DFT results

Cs2SnTe4 (Pnma) by r²SCAN+rVV10 => C11 25.5 GPa, C12 9.9 GPa, C13 9.4 GPa, C22 39.6 GPa, C23 6.7 GPa, C33 31.9 GPa
monoclinic ZnAsF5 (C2/c) by DFT-r2SCAN => C11 47.5 GPa, C12 15.4 GPa, C13 18.9 GPa, C22 41.5 GPa, C23 14.2 GPa, C33 79.3 GPa
Ti2CuSi2 (C2/m) by DFT-r2SCAN => C44 113 GPa, C55 95.5 GPa, C66 105 GPa, C15 14.4 GPa, C25 -4.7 GPa, C35 3.2 GPa
Ge7Si9 (P1) by DFT-r2SCAN => C11 179 GPa, C12 34.9 GPa, C13 44.4 GPa, C22 188 GPa, C23 34.9 GPa, C33 179 GPa
YIr3B2 (P6/mmm) by DFT-r2SCAN => C11 476 GPa, C12 130 GPa, C13 206 GPa, C33 344 GPa, C44 136 GPa
Ti5Se8 (C2/m) by DFT-r2SCAN => C44 44.5 GPa, C55 41.4 GPa, C66 46.8 GPa, C15 -1.0 GPa, C25 -10.0 GPa, C35 4.0 GPa
monoclinic CaLa2Ni4Al2 (C2/m) by DFT-r2SCAN => C46 5.8 GPa
orthorhombic SrCa5Pd6 (Immm) by DFT-r2SCAN => C11 87.0 GPa, C12 49.6 GPa, C13 37.8 GPa, C22 77.2 GPa, C23 48.0 GPa, C33 88.0 GPa
monoclinic V2GaAl2 (C2/c) by DFT-r2SCAN => C44 28.9 GPa, C55 84.3 GPa, C66 57.8 GPa, C15 -16.7 GPa, C25 2.8 GPa, C35 15.3 GPa
tetragonal SrPdAl6 (P4/mmm) by DFT-r2SCAN => C11 150 GPa, C12 23.3 GPa, C13 54.6 GPa, C33 139 GPa, C44 47.8 GPa, C66 37.1 GPa
monoclinic Pd4AuIn (C2/m) by DFT-r2SCAN => C11 232 GPa, C12 153 GPa, C13 120 GPa, C22 199 GPa, C23 146 GPa, C33 208 GPa
triclinic PdGaF6 (P-1) by DFT-r2SCAN => C44 55.9 GPa, C55 57.4 GPa, C66 37.7 GPa, C14 26.5 GPa, C15 -6.9 GPa, C16 5.5 GPa